Simulation summary

At the r2SCAN level, rhombohedral Ti2CoRuSi2 (titanium cobalt ruthenium silicide) (R3m) shows a formation energy from the elements of -0.3 eV atom⁻¹.